Computed values

Compound; Functional; Remark; Result
amorphous aluminum magnesium strontium oxynitride (Al₀.₅₆Mg₀.₂₉Sr₀.₁₅O₀.₆₄N₀.₄₂₇); r²SCAN; a learned potential made the glass; static relative permittivity 10.9
amorphous silicon boron magnesium oxynitride (Si₀.₆₈B₀.₂Mg₀.₁₂O₀.₆₂₈N₀.₇₆₈); r2SCAN with HSE06's shift; a learned potential made the glass; "calculated Tauc-plot optical bandgap 4.98 eV; n(633 nm) 1.778"
a-Ga₀.₂₆Sn₀.₂₆Al₀.₂₄Zn₀.₂₄O₁.₅₁; r2SCAN+rVV10; a learned potential made the glass; "density ρ 5.378 g/cc; elastic modulus 124 GPa; mean cationic coordination number ⟨CN⟩ 4.87; avg. bond length 1.952 Å; energy of formation -2.14 eV per atom"
amorphous Si21Te74Se5; r2SCAN+rVV10; a learned potential made the glass; "density ρ 4.849 g/cc; elastic modulus 17.3 GPa; mean coordination number 2.48; avg. bond length 2.608 Å; energy of formation 0.0201 eV per atom"
a-Al₀.₅₅Ca₀.₂₆Si₀.₁₉O₁.₄₇; r2SCAN with HSE06's shift; a learned potential made the glass; "calculated Tauc-plot optical bandgap 5.80 eV; n(633 nm) 1.651"
a-Bi₀.₁₇Te₀.₈₃O₁.₉₂; r2SCAN+rVV10; a learned potential made the glass; "density ρ 6.020 g/cc; elastic modulus 40.4 GPa; mean cationic coordination number ⟨CN⟩ 4.37; avg. bond length 2.059 Å; energy of formation -1.15 eV per atom"
amorphous As38Te62; r2SCAN+rVV10; a learned potential made the glass; "density ρ 5.448 g/cc; elastic modulus 19.9 GPa; mean coordination number 2.50; avg. bond length 2.685 Å; energy of formation 0.121 eV per atom"
amorphous In73W16Ga11 oxide; r2SCAN with HSE06's shift; a learned potential made the glass; "calculated Tauc-plot optical bandgap 3.07 eV; n(633 nm) 2.093"
a-S₀.₈₂Ge₀.₁₈; a learned potential; -; "density ρ 2.266 g/cc; number of atoms per unit volume 34.67 atoms/nm³; mean coordination number 2.366"
Fe₀.₆₇Si₀.₂Zr₀.₀₇Ta₀.₀₆ metallic glass; r²SCAN; a learned potential made the glass; "density ρ 7.714 g/cc; mean coordination number 12.4; avg. bond length 2.638 Å; energy of formation -0.101 eV per atom"
amorphous silicon-carbon-hydrogen (46 at.% Si, 24 at.% C and 30 at.% H, 1.954 g/cc); r2SCAN with HSE06's shift; "a learned potential made the glass; this method failed a lab check: refractive index"; n(633 nm) 2.762
amorphous Sn69Si20Hf11 oxide; r2SCAN+rVV10; a learned potential made the glass; "density ρ 5.846 g/cc; elastic modulus 101 GPa; mean cationic coordination number ⟨CN⟩ 5.49; avg. bond length 2.005 Å; energy of formation -2.14 eV per atom"
a-Y₀.₅₆Si₀.₄₄O₁.₇₂; r2SCAN+rVV10; a learned potential made the glass; "density ρ 4.103 g/cc; elastic modulus 95.8 GPa; mean cationic coordination number ⟨CN⟩ 5.50; avg. bond length 2.100 Å; energy of formation -3.51 eV per atom"
a-Se₀.₈₇Ge₀.₁₃; r2SCAN with HSE06's shift; a learned potential made the glass; n(1550 nm) 2.506
a-Hf₀.₈₃Ba₀.₁₇O₁.₈₃; r2SCAN with HSE06's shift; a learned potential made the glass; "calculated Tauc-plot optical bandgap 5.47 eV; n(633 nm) 2.023"
amorphous Ti62Hf38 oxide; r2SCAN with HSE06's shift; a learned potential made the glass; "calculated Tauc-plot optical bandgap 4.11 eV; n(633 nm) 2.290"
a-Se₀.₆₁Ge₀.₃Te₀.₀₉; r2SCAN with HSE06's shift; a learned potential made the glass; n(1550 nm) 2.565
amorphous B39Si39Zr22 oxide; r²SCAN; a learned potential made the glass; static relative permittivity 6.29
amorphous hafnium lanthanum oxynitride (Hf₀.₉₃La₀.₀₇O₁.₀₈₇N₀.₅₈₅); r2SCAN with HSE06's shift; a learned potential made the glass; "calculated Tauc-plot optical bandgap 3.52 eV; n(633 nm) 2.369"
amorphous silicon boron aluminum oxynitride (Si₀.₈B₀.₁₁Al₀.₀₉O₀.₉₃N₀.₆₄₆); r²SCAN; a learned potential made the glass; static relative permittivity 5.72
a-Si₀.₆H₀.₃₃O₀.₀₇ (1.896 g/cc); r2SCAN with HSE06's shift; "a learned potential made the glass; this method failed a lab check: refractive index"; n(633 nm) 3.024
amorphous Sn14Se86; r2SCAN+rVV10; a learned potential made the glass; "density ρ 4.520 g/cc; elastic modulus 13.2 GPa; mean coordination number 2.31; avg. bond length 2.469 Å; energy of formation -0.0556 eV per atom"
Fe₀.₆B₀.₂₂Hf₀.₁₈ metallic glass; r²SCAN; a learned potential made the glass; "density ρ 9.407 g/cc; mean coordination number 11.9; avg. bond length 2.560 Å; energy of formation -0.0698 eV per atom"
a-InSnZnOx (In:Sn:Zn = 58:26:16); r2SCAN with HSE06's shift; a learned potential made the glass; n(633 nm) 2.123
a-Te₀.₄₅Ge₀.₃₄Se₀.₂₁; r2SCAN with HSE06's shift; "a learned potential made the glass; this method failed a lab check: Tauc gap, between like materials"; calculated Tauc-plot optical bandgap 0.617 eV
a-Se₀.₃₉Te₀.₃₄Ge₀.₂₇; r2SCAN+rVV10; a learned potential made the glass; "density ρ 4.788 g/cc; elastic modulus 17.8 GPa; mean coordination number 2.56; avg. bond length 2.510 Å; energy of formation -0.0808 eV per atom"
a-Te₀.₄₅Sb₀.₄S₀.₁₅; r2SCAN with HSE06's shift; "a learned potential made the glass; this method failed a lab check: Tauc gap, between like materials"; calculated Tauc-plot optical bandgap 0.738 eV
a-Nb₀.₅₈Ti₀.₃Ge₀.₁₂O₂.₂₉; r2SCAN+rVV10; a learned potential made the glass; "density ρ 4.192 g/cc; elastic modulus 79.3 GPa; mean cationic coordination number ⟨CN⟩ 5.45; avg. bond length 1.930 Å; energy of formation -2.84 eV per atom"
amorphous boron silicon aluminum oxynitride (B₀.₄₉Si₀.₃₉Al₀.₁₂O₀.₉₉₄N₀.₄₆₈); r2SCAN+rVV10; a learned potential made the glass; "density ρ 2.240 g/cc; elastic modulus 79.5 GPa; mean cationic coordination number ⟨CN⟩ 3.50; avg. bond length 1.576 Å; energy of formation -2.14 eV per atom"
a-Sb-Se (50 at.% Se, balance Sb); r2SCAN with HSE06's shift; "a learned potential made the glass; this method failed a lab check: Tauc gap, between like materials"; calculated Tauc-plot optical bandgap 0.908 eV
amorphous Sb40Se39S21; r²SCAN; a learned potential made the glass; static relative permittivity 24.8
amorphous Ge28Si20Te30Se22; r2SCAN+rVV10; a learned potential made the glass; "density ρ 4.574 g/cc; elastic modulus 28.4 GPa; mean coordination number 2.94; avg. bond length 2.516 Å; energy of formation -0.0578 eV per atom"